| Compound | Case | Method | Remark | Result |
|---|---|---|---|---|
| (100) face of silicon in the 2×1 reconstruction, with each dimer passivated by one NH2 and one H and NH2 confined to one side of the row | etch step (*Si)2(*SiH)Si(NH2) + HF(g) + H2O(g) → (*Si)(*SiH)SiF(NH2) + *SiH + H2O(g) (HF breaking the Si-Si back bond, with H2O as the proton's relay), 1.18 nm² cell | r²SCAN+rVV10 | its k-points omit Γ, so the gap may be too wide | E_HOMO − E_vac of the slab before reaction -4.53 eV; lowest unoccupied level of the slab relative to the vacuum level before reaction -3.02 eV; E_HOMO − E_vac of the slab (after the step, any gaseous product desorbed) -4.59 eV |
| hydroxylated α-cristobalite SiO2(101) (4.9 OH/nm², single silanols) | etch step (*NH)2(*O)SiF + H2O(g) → (*NH)2SiF(OH) + *OH (H2O breaking the Si-O back bond; NH in place of two of the site's O neighbours), 1.63 nm² cell | r²SCAN+rVV10 | - | E_HOMO − E_vac of the slab before reaction -7.32 eV; lowest unoccupied level of the slab relative to the vacuum level before reaction -1.47 eV; change in surface-normal dipole per cell at the TS vs. the pre-reaction surface (outward positive) 0.12 e Å |
| (0001) surface of β-Si3N4 terminated by NH2 (6.0 nm⁻²) and NH (6.0 nm⁻²) | etch step (*N)2(*NH)Si(OH) + HF(g) → (*N)2(*NH)SiF + H2O(g) (HF replacing OH), 1.50 nm² cell | r²SCAN+rVV10 | - | E_HOMO − E_vac of the slab (after the step, any gaseous product desorbed) -4.42 eV; lowest unoccupied energy level of the slab relative to vacuum after the reaction step and removal of any gaseous product -0.57 eV; change in outward dipole moment per cell after the reaction step and removal of any gaseous product, relative to the surface before the step 0.05 e Å |